Computed values

PBEsol gives a sheet of InGaSeTe (remark: doubtful) an electron affinity of 4.68 eV.

PBEsol predicts that an ultrathin sheet of AlGaIn₂Se₆ has an electron affinity of 4.27 eV.